Simulation summary

Task: estimate the PBEsol at r2SCAN's lattice result for the O-P pair (O_P–P_In) in zinc-blende InP (space group F-43m, cubic) (trigonal C_3v center, charge q = +1) (remark: further local modes may be missing).
Answer: mean bond length d_O–In from the defect O to its 3 nearest In atoms (64-atom host supercell, 1×1×1 k-mesh) 2.173 Å and mean P–P distance (defect P to 3 neighbours, 64-site cell, 1 k-point) 2.277 Å